FeNiB2 [Pmn21], +2.4% biaxial strain in the (001) plane | PET-MAD-S 1.6 (machine-learned potential) | energy relative to the unstrained cell: 12.55 meV/atom | mean in-plane stress, positive in tension: 10.59 GPa